DFT results

LDA gives YLuF$_2$Cl$_4$ (C2, no. 5) (remark: doubtful: it includes the strain energy of another functional's geometry) a LuFCl$_2$–YFCl$_2$ mixing energy (C2/c endmembers as reference) of 0.694 meV per atom.

GGA-PBEsol predicts that Ba$_2$ZrTaO$_6$ (P4/mmm, no. 123) has a mean atomic volume of 14.0 Å^3/atom.

GGA-PBEsol predicts that SrScZn$_2$Ga$_2$ (P$\bar{3}$m1, no. 164) has an electronic density of states near the Fermi level (within about 0.2 eV) of 0.423 states/eV per atom, a Voigt–Reuss–Hill shear modulus of 45.68 GPa, a polycrystalline Young's modulus (Hill) of 110.0 GPa, a single-crystal elastic constant C11 of 156.8 GPa, a single-crystal elastic constant C12 of 34.08 GPa and a single-crystal elastic constant C13 of 26.59 GPa.

GGA-PBEsol gives LiBaAgVSe4 (I-4) a magnetic moment of 0.12 μ_B/atom.

PET-OMAD-S (machine-learned potential) gives Ba3CaSe4 (Cmmm) a softest optical mode frequency at q = 0 (negative if unstable) of 52.55 1/cm, an orientation-averaged phonon thermal conductivity at 300 K of 2.829 W/(m K) and an average κ$_L$ at 300 K (isotopically pure) of 2.852 W/(m K).

r²SCAN gives Rh$_3$Zn$_2$Sb (P$\bar{3}$m1, no. 164) (+3% strain along [11$\bar{2}$0], no Poisson relaxation) a softest optical mode frequency at q = 0 (negative if unstable) of 88.47 1/cm.

PET-OMAD-S+D3(BJ) (machine-learned potential) gives gamma-H4NBr (P4/nmm) (-0.75% uniaxial strain along [100]) an energy relative to the unstrained structure of 0.039 meV per atom and a σ (uniaxial, tension positive) of -0.183 GPa.

GGA-PBEsol gives ZrRuFePb (F$\bar{4}$3m, no. 216) an electronic density of states near the Fermi level (within about 0.2 eV) of 0.263 states/eV per atom, an average band velocity magnitude at E$_F$ of 2.168 10⁵ m/s, a Voigt–Reuss–Hill shear modulus of 85.95 GPa, a polycrystalline Young's modulus (Hill) of 223.5 GPa, a single-crystal elastic constant C11 of 296.1 GPa and a single-crystal elastic constant C12 of 131.7 GPa.